Computed values

amorphous phase of InGaZnO₄ (3 K/ps quench), O atom (neighbours Ga at 1.91 Å (which has 5 O), Ga at 1.92 Å (5 O), Zn at 1.94 Å (4 O); 2.79 Å from the defect) at an O vacancy holding one H (charge +1; as H on metal; the missing O was bonded to 1 Ga and 3 Zn; nearest metals Ga at 1.8 Å, Zn at 1.9 Å, Zn at 2.9 Å, Zn at 3.1 Å and Ga at 3.3 Å) by HSE06 ΔSCF on r²SCAN geometries (remark: not checked against measurements; a learned potential made the glass; includes a lasting rearrangement of the glass; without the cell's charged background, about 0.2 eV higher per unit of positive charge) → core-level O 1s binding-energy shift (relative to its element's mean in the defect-free film) 0.29 eV
an O vacancy in amorphous In-Ga-Zn oxide (In:Ga:Zn = 2:3:1), 174-atom sample no. 8 by r²SCAN + transition-state theory (remark: a learned potential made the glass; not checked against measurements; corrected for the glass's own relaxation) → log10 of the defect's diffusivity in cm²/s (charge +2, at 100 °C) -17.7, log10 of the defect's diffusivity in cm²/s (charge +2, at 200 °C) -14.4, log10 of the defect's diffusivity in cm²/s (charge +2, at 300 °C) -12.3, log10 of the defect's diffusivity in cm²/s (charge +2, at 400 °C) -10.8
non-crystalline Al₂O₃ with 7.2 surface OH groups per square nanometer, inhibitor layer of chlorotrimethylsilane (bound by SiMe3Cl + H* → SiC3H9* + HCl), A = 1.11 nm² per cell by HSE06-D3(BJ)//r²SCAN+rVV10 (remark: r2SCAN+rVV10 missed its lab check on layers' densities and losses; one patch of a glass that a learned potential made; the slab has a lower form) → reaction energy per added molecule (from 0 to 0.9 per nm²) -0.46 eV, reaction energy per added molecule (from 0.9 to 1.8 per nm²) -0.47 eV, reaction energy per added molecule (from 1.8 to 2.7 per nm²) -0.38 eV, reaction energy per added molecule (from 2.7 to 3.6 per nm²) 0.39 eV
the gas-phase dissociation Co(SiCl3)(CO)2 → Co(CO)2 + SiCl3 by r²SCAN-D4//ωB97X-D3(BJ) (remark: not checked against measurements; the double hybrid and the other functionals disagree; a ground state's spin is unsure) → bond dissociation energy at 0 K 2.07 eV
Ca-Ni-In compound CaNiIn₄ (#63), geometry optimized at the r²SCAN level, axis convention a < c < b by HSE06 → product ρλ of resistivity and mean free path (constant mean free path, along a) 12.1 ×10⁻¹⁶ Ω m², product ρλ of resistivity and mean free path (constant mean free path, along b) 21.6 ×10⁻¹⁶ Ω m², product ρλ of resistivity and mean free path (constant mean free path, along c) 16.7 ×10⁻¹⁶ Ω m², product ρλ of resistivity and mean free path (constant mean free path, from the conductivity's mean over directions) 15.9 ×10⁻¹⁶ Ω m²
H2S adsorbed on bare monoclinic HfO2(-111), coverage 0.76 per nm², intact by RPBE-D3//r²SCAN+rVV10 (remark: not checked against measurements; at best metastable, as a reacted form is lower in r2SCAN+rVV10) → adsorption energy (negative if bound) -0.73 eV
bare Mo(110), ordered monolayer of the phosphonic acid C12H24F3O3P (R-PO(OH)2 → RPO3H* + ½ H2, R = 12,12,12-trifluorododecyl), 4.77 molecules per nm², 1 per cell by optB88-vdW on rev-vdW-DF2 geometries (remark: not checked against measurements; noisy by about 0.05 eV) → work function of the uncoated surface 4.85 eV
reaction cyclo[CH(Si)CHCHCHCH]* → (Cp)* + Si* on Ni-terminated δ-Ni2Si(100) (axes b < a < c) by harmonic transition-state theory on optB88-vdW//rev-vdW-DF2 (remark: the same calculation in rev-vdW-DF2 missed its lab check on barriers) → log10 of the forward rate constant in s⁻¹ (200 °C) 7.0, log10 of the forward rate constant in s⁻¹ (300 °C) 8.2, log10 of the forward rate constant in s⁻¹ (400 °C) 9.0
Al-Mo compound Al₈Mo₃ (#12), jump of one matrix aluminum atom into an adjacent vacant aluminum site, 2.65 Å hop between equivalent Al 4i sites (nearest neighbor Al at 2.65 Å), jump vector (-0.04, -0.5, 0.18) in fractional coordinates, β = 101° by r2SCAN (remark: not checked against measurements) → energy barrier 0.62 eV
the reaction Si2H6* + Cl* → SiH3SiH2* + HCl* on Si-terminated tetragonal MoSi2(112) by harmonic transition-state theory on optB88-vdW//rev-vdW-DF2 (remark: the same calculation in rev-vdW-DF2 missed its lab check on barriers) → log10 of the forward rate constant in s⁻¹ (200 °C, per site at unit coverages) -3.1, log10 of the forward rate constant in s⁻¹ (300 °C, per site at unit coverages) -0.5, log10 of the forward rate constant in s⁻¹ (400 °C, per site at unit coverages) 1.4, log10 of the backward rate constant in s⁻¹ (300 °C, per site at unit coverages) 4.8
wz-ZnO with a cation-site Cd concentration of 25%, (0001) thin film under +1% biaxial strain, one quasirandom Zn₃₆Cd₁₂O₄₈ supercell, monodomain state by r2SCAN (remark: the same calculation in r2SCAN+rVV10 missed its lab check) → piezoelectric constant d33,f of a clamped film (along its normal) 9.34 pm/V
H–Rb pair (neutral atoms, isolated), lowest-energy electronic state found by scalar-relativistic r²SCAN → highest occupied orbital energy (0.25 Å apart) -3.51 eV, highest occupied orbital energy (0.3 Å apart) -3.51 eV, highest occupied orbital energy (0.35 Å apart) -3.51 eV, highest occupied orbital energy (0.4 Å apart) -3.48 eV, highest occupied orbital energy (0.45 Å apart) -3.43 eV, highest occupied orbital energy (0.5 Å apart) -3.36 eV